formula  space group  system  theory  remark  result
Ta3Ni4  I4/mmm  -1.6% biaxial strain in the (110) plane  EAM (force field)  doubtful: it relaxed to a cell whose proportions differ from the given one's by over 8%  energy relative to the unstrained cell 6.432 meV/atom; mean in-plane stress, positive in tension -4.929 GPa
In3Al2PSb4  Cm  +3% shear strain between [010] and [001]  PET-OMat-S+D3(BJ) (machine-learned potential)  -  energy relative to the unstrained cell 1.945 meV/atom; shear stress 0.678 GPa
CMgTi₂  R3̄m  +1.8% shear strain between [11-20] and [0001]  SevenNet-0 (machine-learned potential)  -  energy relative to the unstrained cell 0.365 meV/atom; shear stress 0.421 GPa
Mo₂S₅Te₃W₂  P3m1  -1.6% uniaxial strain along [11-20]  BEEF-vdW  -  energy relative to the unstrained cell 3.082 meV/atom; uniaxial stress, positive in tension -2.789 GPa
AlB₅N₆  P3m1  -1.2% biaxial strain in the (10-10) plane  PET-MAD-S 1.6 (machine-learned potential)  -  energy relative to the unstrained cell 5.290 meV/atom; mean in-plane stress, positive in tension -10.95 GPa
Ca₃CuRh  P2₁/m  +0.8% biaxial strain in the (100) plane  MACE-MPA-0 (machine-learned potential)  -  energy relative to the unstrained cell 0.509 meV/atom; mean in-plane stress, positive in tension 0.378 GPa
Mg₂O₆TiZr  R3  -1.2% biaxial strain in the (11-20) plane  CHGNet 0.3.0 (machine-learned potential)  -  energy relative to the unstrained cell 2.206 meV/atom; mean in-plane stress, positive in tension -2.643 GPa
B₂DyFe₃  P6/mmm  +4.5% shear strain between [11-20] and [0001]  PET-OMat-S (machine-learned potential)  -  energy relative to the unstrained cell 8.530 meV/atom; shear stress 5.371 GPa
AgCu₂GaTe₄  I4̄2m  +2% biaxial strain in the (001) plane  MACE-MPA-0 (machine-learned potential)  -  energy relative to the unstrained cell 3.080 meV/atom; mean in-plane stress, positive in tension 0.879 GPa
CSi₅Sn₂  I4̄  +1.2% biaxial strain in the (001) plane  vdW-DF-cx  -  energy relative to the unstrained cell 2.431 meV/atom; mean in-plane stress, positive in tension 1.556 GPa
Bi₂O₆Te  Cmce  -3% biaxial strain in the (100) plane  MACE-MPA-0+D3(BJ) (machine-learned potential)  -  energy relative to the unstrained cell 17.48 meV/atom; mean in-plane stress, positive in tension -6.966 GPa
Co₃Si  P6₃/mmc  +3% uniaxial strain along [0001], other dimensions held  PET-OMAD-S (machine-learned potential)  -  energy relative to the unstrained cell 12.62 meV/atom; uniaxial stress, positive in tension 13.03 GPa
Ge₂TaV₂  P4/mbm  +1% uniaxial strain along [100]  MACE-MPA-0 (machine-learned potential)  -  energy relative to the unstrained cell 1.098 meV/atom; uniaxial stress, positive in tension 2.344 GPa
Co3Ni2  P4/mmm  +2.25% biaxial strain in the (110) plane, other dimensions held  PET-OMat-S (machine-learned potential)  -  energy relative to the unstrained cell 13.36 meV/atom; mean in-plane stress, positive in tension 8.427 GPa
ordered Cd₀.₅Hg₀.₅S  R3m  +1.5% biaxial strain in the (10-10) plane, other dimensions held  r²SCAN  -  energy relative to the unstrained cell 4.626 meV/atom; mean in-plane stress, positive in tension 1.866 GPa
Tl5Br4I  C2/m  +3% biaxial strain in the (001) plane, other dimensions held  GGA-PBEsol  -  energy relative to the unstrained cell 8.573 meV/atom; mean in-plane stress, positive in tension 1.195 GPa
Nb₂O₅  C2/m  +4.5% shear strain between [001] and [010]  PET-MAD-S 1.6+D3(BJ) (machine-learned potential)  doubtful: it relaxed to a cell whose proportions differ from the given one's by over 8%  energy relative to the unstrained cell 1.909 meV/atom; shear stress 0.843 GPa
hexagonal close-packed Ru  -  +1.6% biaxial strain in the (0001) plane  EAM (force field)  -  energy relative to the unstrained cell 5.405 meV/atom; mean in-plane stress, positive in tension 3.886 GPa
H₆MgSr₂  P3̄m1  +2% uniaxial strain along [11-20]  PET-MAD-S 1.6+D3(BJ) (machine-learned potential)  -  energy relative to the unstrained cell 1.278 meV/atom; uniaxial stress, positive in tension 1.705 GPa
GaI₄Na₃  I4/mmm  +1.5% uniaxial strain along [110]  GGA-PBEsol  -  energy relative to the unstrained cell 0.386 meV/atom; uniaxial stress, positive in tension 0.277 GPa
ordered RuSi₀.₇₅Ge₀.₂₅  R3  +1.2% uniaxial strain along [1-100]  r²SCAN  -  energy relative to the unstrained cell 1.634 meV/atom; uniaxial stress, positive in tension 3.247 GPa
CuPt₇  Fm3̄m  -1% uniaxial strain along [111]  PET-OMAD-S (machine-learned potential)  -  energy relative to the unstrained cell 1.092 meV/atom; uniaxial stress, positive in tension -2.428 GPa
4BS (O₈Pb₅S)  -  -1% biaxial strain in the (001) plane  PET-OMAD-S (machine-learned potential)  -  energy relative to the unstrained cell 0.608 meV/atom; mean in-plane stress, positive in tension -0.569 GPa
GeO₈Zr₃  I4̄2m  -1.6% uniaxial strain along [001]  rigid-ion Morse (force field)  -  energy relative to the unstrained cell 3.824 meV/atom; uniaxial stress, positive in tension -7.044 GPa
As₂Nb  C2/m  +1.2% biaxial strain in the (001) plane  GGA-PBEsol  -  energy relative to the unstrained cell 4.558 meV/atom; mean in-plane stress, positive in tension 3.475 GPa
GaLi₃N₂  Ia3̄  -2% biaxial strain in the (110) plane  PET-OMat-S (machine-learned potential)  -  energy relative to the unstrained cell 5.866 meV/atom; mean in-plane stress, positive in tension -5.161 GPa
AgCd  Pm3̄m  +2.25% biaxial strain in the (001) plane  WC  doubtful  energy relative to the unstrained cell 0.660 meV/atom
AlBa₄Ga₃Mg₄  I4mm  -1.5% uniaxial strain along [110]  PET-OMat-S (machine-learned potential)  -  energy relative to the unstrained cell 0.871 meV/atom; uniaxial stress, positive in tension -0.585 GPa
D019 AlTi₃  -  +2.4% biaxial strain in the (10-10) plane, other dimensions held  HISS  -  energy relative to the unstrained cell 17.33 meV/atom; mean in-plane stress, positive in tension 6.917 GPa
Au₄Ti  Pnma  -0.75% biaxial strain in the (001) plane  EAM (force field)  -  energy relative to the unstrained cell 0.856 meV/atom; mean in-plane stress, positive in tension -1.022 GPa
MnFe3Ni8  Fmmm  +1.5% shear strain between [001] and [010]  MACE-MPA-0 (machine-learned potential)  -  energy relative to the unstrained cell 1.051 meV/atom; shear stress 2.000 GPa
AlAs₄In₄P  Cm  +1% biaxial strain in the (001) plane  SevenNet-l3i5+D3(BJ) (machine-learned potential)  -  energy relative to the unstrained cell 1.499 meV/atom; mean in-plane stress, positive in tension 0.893 GPa